monoclinic ZrO2(010) between TiN(001) electrodes, Ti atom (bonded to 4 N at 2.04 to 2.14 Å and 1 O at 2.23 Å; 3.3 Å from the defect's centre; in the electrode's outer plane) at Al on N's site (2.4 Å into the monoclinic ZrO2(010) from the electrode's outer plane) in a stack by LAK ΔSCF on r²SCAN geometries (remark: atoms' shifts narrowly missed their lab check; one small model of the interface; the stack has a lower, rebuilt form; includes a wider rearrangement of the stack; atoms move off their sites; the stack's own moments are left out) => Ti 2p chemical shift relative to the same atom in the absence of the defect -0.38 eV
orthorhombic Hf0.5Zr0.5O2 capacitor with TiN(111) electrodes, Ti atom (bonded to 5 N at 2.05 to 2.16 Å and 1 O at 2.18 Å; bonded to the added O; 2.4 Å into the electrode from the electrode's outer plane that the polarization points towards) at O on N's site (1.2 Å into the electrode from the electrode's outer plane that the polarization points towards) in a stack by r²SCAN ΔSCF (remark: atoms' shifts narrowly missed their lab check; one small model of the interface; the stack's own moments are left out) => Ti 2p chemical shift relative to the same atom in the absence of the defect 0.04 eV